{"compound": "metal-ferroelectric-metal stack of (001)-oriented P4mm KNbO3 and Pd(001) electrodes at zero bias", "system": "17 cation planes thick, ending in KO, fcc Pd strained to fit the film, abrupt single-domain model, at the interface that the polarization points away from", "method": "r2SCAN+rVV10", "remark": "not checked against measurements", "interfacial O–Pd contact density (O in the film, Pd in the electrode) [per nm²]": 6.3, "shortest contact distance between film O and electrode Pd atoms [Å]": 1.98, "mean contact distance between the film's oxygen and the electrode's palladium atoms [Å]": 1.98, "interfacial K–Pd contact density (K in the film, Pd in the electrode) [per nm²]": 31.7, "shortest contact distance between film K and electrode Pd atoms [Å]": 2.72, "mean contact distance between the film's potassium and the electrode's palladium atoms [Å]": 3.45}